Computed values

compound & space group & functional & remark & energy of mixing ΔE_mix (reference states: CsSnBr3 and RbSnBr3, both in space group Pm-3m) [meV atom⁻¹] \\
\hline
Sn3RbCs2Br9 & P-3m1, #164 & DFT (PBE) & doubtful: the cell and its end members may not have kept one structure & -0.002 \\
Sn3Rb2CsBr9 & P-3m1, #164 & SevenNet-0 (machine-learned potential) & doubtful: the cell and its end members may not have kept one structure & -0.081 \\